According to r²SCAN+rVV10, an O atom (in C6H20HfN3O3Sn; bonded to Sn and Hf; accepting an H bond from O) of the adsorbed product of the step Hf-O-H* + Sn(NMe2)4 → Hf-O-Sn(NMe2)3* + HNMe2 (earlier: HfCl4 binds at O-H and loses Cl as HCl, then H2O replaces the grafted group's Cl with OH, releasing HCl (three times)) on hydroxylated α-cristobalite SiO$_{2}$(101) (single silanols, 4.9 OH/nm²) (θ = 0.61 nm⁻²) (remark: the product may have lower forms) has a bond distance R(O–Sn) of 1.97 angstrom, a bond distance R(O–Hf) of 2.02 angstrom, a H···A hydrogen-bond length (accepted from O) of 1.59 angstrom and a height z (z = 0 at the top heavy atom of the adsorbate-free surface) of 1.3 angstrom.